{"compound": "tetragonal AlRuMnTa", "space_group": "P4mm", "method": "r2SCAN", "quadrupole coupling size (Mn) [MHz]": 17.5, "highest NQR line (Mn) [MHz]": 4.71, "field gradient Vzz (Ru) [×10²¹ V/m²]": -6.18, "field gradient's asymmetry (Ru)": 0.05, "quadrupole coupling size (Ru) [MHz]": 68.7, "highest NQR line (Ru) [MHz]": 20.6}
{"compound": "orthorhombic Sn2Nb3Ta3", "space_group": "Pmm2", "method": "r2SCAN", "nearest neighbours (Nb–Nb) [Å]": 2.58, "nearest neighbours (Ta–Nb) [Å]": 2.59, "nearest neighbours (Ta–Ta) [Å]": 2.65, "nearest neighbours (Nb–Sn) [Å]": 2.94, "nearest neighbours (Ta–Sn) [Å]": 2.95}
{"compound": "orthorhombic VIBr3", "space_group": "Pmn2_1", "method": "r2SCAN+U+rVV10 shifted to the HSE06 gap", "refractive index at 589 nm (along a)": 1.89, "refractive index at 589 nm (along b)": 2.45, "refractive index at 589 nm (along c)": 2.08}
{"compound": "tetragonal Sn2Ta", "space_group": "I4/mcm", "method": "r2SCAN", "states at the Fermi level per eV per atom of its element (Ta 5d)": 0.97, "states at the Fermi level per eV per atom of its element (Sn 5s)": 0.041, "states at the Fermi level per eV per atom of its element (Sn 5p)": 0.34}
{"compound": "Li2SrZn2Ge2", "space_group": "R-3m", "method": "r2SCAN", "nearest neighbours (Zn–Ge) [Å]": 2.49, "nearest neighbours (Li–Zn) [Å]": 2.72, "nearest neighbours (Sr–Ge) [Å]": 3.31}
{"compound": "rhombohedral SrGa2O7B2", "space_group": "R32", "method": "r2SCAN", "nearest neighbours (B–O) [Å]": 1.37, "nearest neighbours (Ga–O) [Å]": 1.74, "nearest neighbours (Sr–O) [Å]": 2.52}
{"compound": "Y2Zr24O51", "space_group": "Pmm2", "method": "r2SCAN+SOC", "r2SCAN gap with the coupling [eV]": 3.07}
{"compound": "orthorhombic NiCo2Nb2", "space_group": "Immm", "method": "r2SCAN", "net magnetic moment [μB/atom]": 0.00}
{"compound": "orthorhombic Pd6Co2Cr", "space_group": "Fmmm", "method": "r2SCAN", "electrons per atom (filled shells, Cr 3d)": 4.9, "band centre from the Fermi level (filled shells, Cr 3d) [eV]": -2.14, "electrons per atom (filled shells, Co 3d)": 7.6, "band centre from the Fermi level (filled shells, Co 3d) [eV]": -2.77, "electrons per atom (filled shells, Pd 4d)": 9.3, "band centre from the Fermi level (filled shells, Pd 4d) [eV]": -2.97}
{"compound": "orthorhombic Sb2Se", "space_group": "Cmm2", "method": "r2SCAN+rVV10", "interband ε2 (3 eV)": 13, "interband ε2 (5 eV)": 4.1}
{"compound": "tetragonal Pt3RhY2Ge4", "space_group": "P-4m2", "method": "r2SCAN", "states at the Fermi level per eV per atom of its element (Y 4d)": 0.74, "states at the Fermi level per eV per atom of its element (Rh 4d)": 0.66, "states at the Fermi level per eV per atom of its element (Pt 5d)": 0.28, "states at the Fermi level per eV per atom of its element (Ge 4s)": 0.067, "states at the Fermi level per eV per atom of its element (Ge 4p)": 0.33}
{"compound": "orthorhombic InY3Se2", "space_group": "Immm", "method": "r2SCAN+rVV10", "volume [Å³/atom]": 25.6}
{"compound": "NaTlSrCl6", "space_group": "P-31c", "method": "r2SCAN+rVV10", "mean electron effective mass [m_e]": 1.40}
{"compound": "monoclinic PtPd3B2", "space_group": "Pm", "method": "r2SCAN", "elastic constant (C11) [GPa]": 230, "elastic constant (C12) [GPa]": 153, "elastic constant (C13) [GPa]": 204, "elastic constant (C22) [GPa]": 273, "elastic constant (C23) [GPa]": 150, "elastic constant (C33) [GPa]": 242}
{"compound": "rhombohedral PuLa3Rb3O8", "space_group": "R-3m", "method": "r2SCAN", "volume [Å³/atom]": 20.6}
{"compound": "cubic Zn6PtPdBa2", "space_group": "Fm-3m", "method": "r2SCAN", "permittivity at 633 nm (ε1)": 8.9, "permittivity at 633 nm (ε2)": 13}